DFT results

Q: What does r2SCAN meta-GGA give for a Ga atom (bonded to 4 O; 3.80 Å from the defect) at an O vacancy holding two H (charge +2; as one H on metal and a hydroxyl; the missing O was bonded to 2 In and 2 Zn; nearest metals In at 1.9 Å, In at 2.1 Å, Zn at 2.4 Å, Zn at 3.1 Å and Ga at 3.6 Å) in low-density a-InGaZnO4 model with ρ = 5.53 g·cm⁻³ (remark: not checked against measurements; a learned potential made the glass; without the cell's charged background, about 0.2 eV higher per unit of positive charge; with the core hole its sign may differ)?
A: The initial-state Ga 1s binding-energy shift (relative to its element's mean in the defect-free film) is 0.02 eV and the initial-state Ga 1s binding-energy shift (relative to the same atom without the defect) is 0.06 eV.

Task: estimate the rev-vdW-DF2 result for Cp adsorbed on Si-terminated PtSi(011) (axes b < a < c) (remark: this method missed its lab check).
Answer: formation energy (against CH4(g) and H2(g)) 4.78 eV

Task: estimate the ωB97M-V//ωB97X-D3(BJ) result for the gas-phase dissociation Zr(MeCp)Me(OMe)⁻ → Zr(MeCp)Me⁻ + OCH3 (remark: not checked against measurements; a ground state's spin is unsure).
Answer: dissociation energy at 0 K 4.95 eV

Task: estimate the RPBE ΔSCF on r2SCAN+rVV10 geometries result for a C atom (bonded to 3 H and N; one of 6 alike) of intact adsorbed HfCp(NMe2)3 on clean (110)-oriented RuAl surface (surface coverage 1.00 nm⁻²) (remark: its lab check passed, but had no case like this; partly dissociated, with a bond stretched by over 18%; at best metastable, as a reacted form is lower).
Answer: core-level C 1s binding energy (from the Fermi level, calibrated to one measured line) 285.46 eV

Q: What does r2SCAN+rVV10 give for the reaction 2 CH3SO3* → C2H6SO3* + SO3* at a full inhibitor layer of methanesulfonic acid (bound by MeSO3H → CH3SO3* + ½ H2; 5.4 per nm²) on clean copper (111) surface (A = 1.48 nm² per cell)?
A: The S-C distance at the transition state (a bond that the reaction breaks) is 2.46 Å and the lower bound on the transition state's imaginary frequency is 530 cm-1.

Q: What does B3LYP-D4/C-PCM give for the second transition state in the aqueous cleavage of the Si-Si bond of Si(SiH3)(OH)2-SiH3 (a cluster model of silicon) by HF2⁻ (3 further explicit waters, etchant at 1 mol/L, associative path; at this point: Si-Si breaks)?
A: The Si-Si distance (bond to the leaving group) is 3.273 Å and the magnitude of the imaginary frequency is 69 cm-1.

Task: estimate the PBE0-D3(BJ) on r2SCAN+rVV10 geometries result for the reaction Hf-O + HBr → Hf-Br + H-O of one molecule with one Hf-O bond in amorphous HfO2 network (one scissile bond of 2.17 Å picked for a low-energy TS, attacked Hf centre bearing 7 O, departing O bearing 4 Hf at 101°, 106° and 130° to the scissile bond) (remark: a learned potential made the glass).
Answer: computed gap of the cell at Γ (before the molecule comes) 6.33 eV

Task: estimate the ωB97M-V//ωB97X-D3(BJ) result for the gas-phase dissociation WCl5(SH) → WCl5 + SH (remark: not checked against measurements; far from the other functionals).
Answer: bond dissociation energy at 0 K 1.12 eV

Q: What does GGA-PBEsol give for Ruddlesden-Popper Sr3Ti2O7 with 1 Ca for Sr in 2 formula units (stress-free, space group P1, the ideal Ruddlesden-Popper cell's axes a ≤ b) (remark: not checked against measurements)?
A: The lattice constant a is 3.882 Å, the lattice constant b is 3.884 Å, the lattice constant c is 20.025 Å, the volume per formula unit is 150.98 Å³, the mean bond angle at the anions that join octahedra is 172.7 degrees and the largest deviation of a cell angle from 90° is 0.2 degrees.

Q: What does RPBE give for cluster of 4 Fe atoms on Ru(0001) (lowest-energy isomer identified, without surface reaction) (remark: the same calculation in r2SCAN+rVV10 missed its lab check; a larger cell may hold a lower, longer shape; its magnetic state differs between methods)?
A: The binding energy per atom against isolated adatoms (positive if bound) is 0.13 eV, the energy to detach one atom as an isolated adatom is 0.22 eV, the energy per atom relative to the bulk metal is 0.40 eV, the binding energy per atom against free atoms (positive if bound) is 3.87 eV and the energy to split into adsorbed clusters of 2 and 2 atoms is 0.39 eV.

Q: What does r2SCAN meta-GGA give for a free-standing (100) slab, 0.43 nm thick, of Mo3Si (Pm-3n) (3-layer slab, Mo/Si-terminated on both sides) (remark: magnetic here, unlike the bulk, perhaps spuriously)?
A: The density of states at the Fermi level is 0.651 states/(eV atom).

Task: estimate the RPBE result for S substituting for Si at the coincidence interface of Si-terminated NiSi2(111) with Si-terminated 3C-SiC(111) (one solute atom per 1.13 nm², matched at 9:13 surface cells, rotated by 13.9°, SiC strained by 2.9% and 2.9%) (remark: the same calculation in r2SCAN missed its lab check; an idealized interface, with no sites tried inside the SiC; the conductor would break within itself first; includes a transfer of charge that parted faces wouldn't have).
Answer: Rice-Wang change in the work of separation per solute atom (negative if embrittling) (solute on the SiC fracture surface) -1.98 eV

Q: What does harmonic transition-state theory on optB88-vdW//rev-vdW-DF2 give for SiHOH_ads → SiOH_ads + H_ads on silicon-terminated tetragonal WSi2(112) (remark: the same calculation in rev-vdW-DF2 missed its lab check on barriers; the barrier may be too low, as DFT didn't follow the whole path)?
A: The log10 of the forward rate constant in s⁻¹ (200 °C) is 6.2, the log10 of the forward rate constant in s⁻¹ (300 °C) is 7.4, the log10 of the forward rate constant in s⁻¹ (400 °C) is 8.2 and the log10 of the backward rate constant in s⁻¹ (300 °C, per site at unit coverages) is 6.7.

Task: estimate the rev-vdW-DF2 result for CH3C(CH2)C(CH2)CH2 adsorbed on Ru/Si-terminated CsCl-type RuSi(110).
Answer: shortest bond from adsorbate C to surface Ru 2.26 Å, shortest bond from adsorbate C to surface Si 1.95 Å and longest C-C bond length within the adsorbate 1.51 Å

Q: What does GGA-PBEsol give for P42/nmc-phase ZrO2 whose cation sites are 6.25% Co and whose O sites are 3.12% vacant, the vacancies compensating the dopant (relaxed lattice parameters and positions (zero stress), one Zr30Co2O62 SQS, no configurational averaging) (remark: not checked against measurements)?
A: The mean optical permittivity is 5.59.

Task: estimate the PBEsol (partly with r2SCAN force constants) + T-matrix and Boltzmann transport result for the Ti_i defect in 3C-SiC (F-43m) (defect charge +4, concentration 1e20 cm⁻³, carrier-phonon scattering not included) (remark: the same calculation in r2SCAN missed its lab check on dopants that give free carriers; the defect's scattering is probably a little low; may not be converged in the phonon mesh; from a small supercell, whose images affect the defect strongly).
Answer: lattice thermal conductivity at 300 K (free paths limited by boundaries to 20 nm) 24.6 W/(m K), lattice thermal conductivity at 300 K (free paths limited by boundaries to 100 nm) 49.8 W/(m K) and lattice thermal conductivity at 300 K (free paths limited by boundaries to 1000 nm) 94.2 W/(m K)